LAK on r²SCAN geometries run on amorphous InGaZnO4 generated with a cooling rate of 270 K/ps, H on metal at an O vacancy holding two H (charge +2) (remark: such values missed their lab check, which had only other elements; a learned potential made the glass; some sites include a lasting rearrangement of the glass) finished: ²H nuclear quadrupole coupling constant C_Q (mean absolute value, 8 sites) = 0.074 MHz, ²H quadrupole coupling e²qQ/h (C_Q), smallest magnitude among 8 sites = 0.054 MHz, largest absolute ²H quadrupole coupling constant C_Q among 8 sites = 0.090 MHz, 1σ dispersion in the magnitude of C_Q (e²qQ/h) for ²H over 8 sites = 0.012 MHz